DFT results

Within r2SCAN on r2SCAN+rVV10 geometries, a surface Al atom (bonded to 9 Al, and to O of the adsorbate; level with the adsorbate-free surface's top heavy atom; one of 4 alike) beside the adsorbed product of the step O2 → O* + O* (O2 dissociates at its O-O bond) on bare Al(111) slab (coverage = 0.91/nm2) (remark: the product may have lower forms) is found to have a Bader charge of Al (ground state) of 0.64 e, a Bader charge of Al (with the core hole, counting its charge) of -0.62 e and a range of the initial-state Al 2p3/2 shifts over the like atoms (highest less lowest) of 0.09 eV.
Within r2SCAN on r2SCAN+rVV10 geometries, a surface Al atom (bonded to 6 Ru and 2 Al, and to C and Pt of the adsorbate; 0.2 Å above the adsorbate-free surface's top heavy atom) beside intact adsorbed Pt(MeCp)Me3 on bare RuAl(110) (coverage 1.00 per nm²) (remark: partly dissociated, with a bond stretched by over 18%; at best metastable, as a reacted form is lower) is found to have a Bader charge of Al (ground state) of 1.95 e and a Bader charge of Al (with the core hole, counting its charge) of 0.65 e.
An Al dopant on a La site neighboring the O vacancy in A-type La2O3 (charge +2, on the O site with 6 La at 2.73 Å and the O site with 4 La at 2.37 to 2.45 Å, atom: Al with 4 O at 1.80 to 1.82 Å, part of the defect) was studied in r²SCAN, where its Bader charge of Al (ground state) equals 2.46 e.
Within r²SCAN, a Hf dopant on an Al site neighboring an O dopant on a N site in wurtzite AlN [P6_3mc, #186] (charge -2, atom: Al with 1 O at 1.88 Å and 3 N at 1.95 to 1.97 Å, 1.9 Å from the defect) is found to have a Bader charge of Al (ground state) of 2.12 e and a change in the Bader charge of Al (from the perfect crystal) of -0.28 e.
Within r²SCAN, a C dopant on an O site neighboring the Cu interstitial in α-Al2O3 (charge -1, atom: Al with 5 O at 1.84 to 2.30 Å and 1 C at 1.86 Å, 1.9 Å from the defect) is found to have a Bader charge of Al (ground state) of 2.46 e and a change in the Bader charge of Al (from the perfect crystal) of -0.06 e.
An Al dopant on a Ga site neighboring a Ge dopant on a Ga site in beta-Ga2O3 (charge +1, on the Ga site with 6 O at 1.94 to 2.07 Å and the Ga site with 4 O at 1.84 to 1.87 Å, atom: Al with 6 O at 1.87 to 1.98 Å, part of the defect) was studied in r²SCAN, where its Bader charge of Al (ground state) equals 2.53 e.
Within r²SCAN, amorphous La2Hf2O7 with one added Al atom (in charge state +1, mean value across supercells) (remark: a learned potential made the glass; charge or spin leaves the guest in some cells) is found to have a Bader charge of Al (at the start of migration) of 2.00 e, a net spin moment (at the start of migration) of 0.0 μB, a distance from Al to its nearest atom (at the start of migration) of 1.75 Å and a strain energy of the glass (at the start of migration) of 6.09 eV.
Within r²SCAN, an Al dopant on a Si site neighboring a F dopant on an O site in sinoite (Si2N2O) (charge 0, atom: Al with 3 N at 1.79 to 1.80 Å and 1 F at 1.83 Å, part of the defect) is found to have a Bader charge of Al (ground state) of 2.44 e.
Within r²SCAN, an Al atom (bonded to 5 O at 1.82 to 2.11 Å and 1 N at 2.00 Å; bonded to the added O; 2.0 Å into the amorphous Al2O3 from the electrode's outer plane) at interstitial O (1.9 Å into the amorphous Al2O3 from the electrode's outer plane) in a stack of non-crystalline Al2O3 confined between the (001) faces of two TiN electrodes (remark: one small model of the interface; the stack has a lower, rebuilt form; includes a wider rearrangement of the stack) is found to have a Bader charge of Al (ground state) of 2.59 e and a gain of electrons on the atom with a core hole (in the bands within about 1 eV of the Fermi level) of 0.02.
Al on Si's site in ZrSi2 [Cmcm] (the lowest of the inequivalent sites) was studied in r²SCAN, where its Bader charge of Al equals 0.90 e, its magnetic moment of Al equals 0 μB, its relaxation volume equals 2.1 Å³, its shortest Al-Si distance equals 2.62 Å and its shortest Al-Zr distance equals 2.87 Å.